Computed values

compound, space group, system, method, remark, result
Nb2O7Sn2, C2/m, -, r2SCAN meta-GGA, -, E_form -2.27 eV atom⁻¹
film of Pnma NaMgF3(010) on I4/mmm BaO2(001), -, -, r2SCAN+rVV10, -, work of separation (WoS) 1.09 J m⁻²; shortest nearest-neighbor distance across the interface 2.05 Å; interface dipole (ID) 0.528 eV
2L-Hf3Se2, -, -, r2SCAN+rVV10, this method failed a lab check: work of separation, reversible work of separation per unit interface area 0.499 J m⁻²
AcGa5HfLa4O18Sr, P1, NM calculation, r2SCAN meta-GGA, -, volumetric mass density 7.64 g/cm3; cohesive energy 6.16 eV atom⁻¹